{"compound": "cubic Cd₃GaN", "space_group": "Pm3̄m, #221", "method": "AM05", "average DOS within approximately ±0.2 eV of the Fermi level [states/eV per atom]": 0.571}